Simulation summary

When Cd on Al's site in wurtzite AlN in P63mc (charge +1, spin 1, about C1 symmetry, nucleus: Al with 4 N at 1.87 to 1.89 Å, 1.89 Å from the atom with the most spin, the higher in isotropic coupling's size of 2 such) is calculated with r2SCAN on HSE06 geometries (remark: the isotropic part lacks core polarization), the ²⁷Al Fermi contact coupling A_iso is -12.7 MHz and the axial part b of the aluminum-27 hyperfine interaction (A∥ = A_iso + 2b) is 0.55 MHz.
When Cr_Al in sapphire (alumina) (charge +1, spin 1, about C1 symmetry, nucleus: Al with 6 O at 1.85 to 1.96 Å, 3.26 Å from the atom with the most spin, mean of 2 alike) is calculated with r2SCAN on HSE06 geometries (remark: the isotropic part lacks core polarization), the ²⁷Al Fermi contact coupling A_iso is 4.95 MHz and the axial part b of the aluminum-27 hyperfine interaction (A∥ = A_iso + 2b) is 0.83 MHz.